DFT (r2SCAN) gives CdGe2O5 [P-1] a volume of 11 Å³ per atom.
DFT (r2SCAN) predicts that NaSi3Ge3 [Cmc2_1] has a volume of 20 Å³ per atom.
SevenNet-0 (machine-learned potential) predicts that CdHfO3 [Pnma] has a volume of 13 Å³ per atom.
DFT (PBEsol) gives SrZn2In [R3m] a volume of 24 Å³ per atom.
SevenNet-0 (machine-learned potential) gives Li5CuO4 [P-1] a volume of 9 Å³ per atom.
PET-OMat-S (machine-learned potential) gives FeCo3Rh4As8 [Cm] a volume of 15 Å³ per atom.
DFT (PBEsol) gives YScGa [Pnma] a volume of 23 Å³ per atom.
PET-OMat-S (machine-learned potential) predicts that TiSiNbGe3 [C2] has a volume of 16 Å³ per atom.